Calculated properties

Cl substituting for Cu at the (211) twin boundary in θ-CuAl2, one solute atom per 0.74 nm²
functional: r2SCAN meta-GGA
remark: not checked against measurements; may depend strongly on the coverage
free-surface segregation energy from its most stable form, off the lattice sites beside an empty Cu site, in bulk CuAl2 (negative if bound) (solute at its most stable site on either fracture surface): -4.34 eV